Compound	Theory	Remark	ΔE<sub>sub</sub> of H relative to the most stable H state there [eV]	Relative energy of interstitial H, referenced to the most stable H state there [eV]
H diffusion in bulk Mo	PBEsol	the same calculation in r2SCAN missed its lab check	1.92	0.00